Formula  Case  Theory  r_min(Al–Cu) measured from the solute [angstrom]  QTAIM charge of the Al solute [e]  Voronoi volume VV of solute Al [Å^3]
Al segregated at the Σ3 (112)[1-10] symmetric tilt grain boundary in fcc Cu  most stable site, one solute atom per 0.63 nm²  DFT-r2SCAN  2.53  1.63  12.3